Calculated properties

* rhombohedral CaS2O6 (R3, rhombohedral): SevenNet-0+D3(BJ) (machine-learned potential) incompressibility 15 GPa
* tetragonal Hf8CoRhZn2 (I4/mmm, tetragonal): DFT-PBEsol incompressibility 134 GPa
* Ga5PAs2Sb2 (Imm2): DFT-PBEsol incompressibility 63 GPa
* tetragonal Sb4GaNAs4 (I-4, tetragonal): PET-OMAD-S (machine-learned potential) incompressibility 44 GPa
* hexagonal Pd3Ir3GeSi2 (P-6, hexagonal): SevenNet-0 (machine-learned potential) incompressibility 199 GPa
* tetragonal ordered ZnS0.4Te0.6 (I-4m2, tetragonal): PET-OMAD-S (machine-learned potential) incompressibility 57 GPa
* ScInAl2N4 (C2/m): DFT-HSE06 incompressibility 235 GPa
* tetragonal TaRh2Ga (I4/mmm, tetragonal): PET-OMat-S (machine-learned potential) incompressibility 212 GPa
* CuCd2GaTe4 (I-4): PET-MAD-S 1.6 (machine-learned potential) incompressibility 44 GPa
* rhombohedral Al6TeO12 (R-3, rhombohedral): DFT-r2SCAN incompressibility 235 GPa
* tetragonal ordered TiIn0.5Al0.5 (I-4m2, tetragonal): MACE-MPA-0 (machine-learned potential) incompressibility 105 GPa
* cubic Rb2HgTe (Fm-3m, cubic): DFT-PBEsol incompressibility 16 GPa
* orthorhombic ordered In0.25Ga0.75P0.25Sb0.75 (Amm2, orthorhombic): PET-MAD-S 1.6 (machine-learned potential) incompressibility 49 GPa
* monoclinic Cs2SrSn2S4 (C2/m, monoclinic): DFT-PBEsol incompressibility 24 GPa
* trigonal BaFe2O6 (P-31m, trigonal): PET-OMat-S (machine-learned potential) (remark: not the ground state) incompressibility 88 GPa
* Ti3VSi4 (Pmmm): PET-OMat-S (machine-learned potential) incompressibility 140 GPa
* Zn2CdHgS3Se (Pm): Stillinger-Weber (force field) incompressibility 71 GPa
* triclinic CdGaAlSTeSe2 (P1, triclinic): DFT-PBEsol incompressibility 35 GPa
* triclinic ordered BaAl1.5Ga0.5O4 (P1, triclinic): DFT-HSE06 incompressibility 85 GPa
* orthorhombic Ga3SeP2 (Immm, orthorhombic): DFT-r2SCAN incompressibility 91 GPa
* tetragonal HfGeP (P4/nmm, tetragonal): DFT-HSE06 incompressibility 132 GPa
* orthorhombic Sc3Ir3Rh3AlGa2 (Imm2, orthorhombic): MACE-MPA-0 (machine-learned potential) incompressibility 190 GPa
* tetragonal BaGaAlTe4 (P4/nbm, tetragonal): PET-OMat-S+D3(BJ) (machine-learned potential) incompressibility 24 GPa
* tetragonal ordered Rb1.5K0.5Po (P-4m2, tetragonal): PET-MAD-S 1.6 (machine-learned potential) incompressibility 12 GPa